First-principles data

Calculations on a neutral nitrogen-site vacancy (site 1 of 4) in GeN4Si2 in P21/m, monoclinic (28-site supercell, all Δμ = 0 relative to the elemental phases) with PBE (remark: doubtful: it includes the strain energy of another functional's geometry) yield a formation energy of 4.11 eV.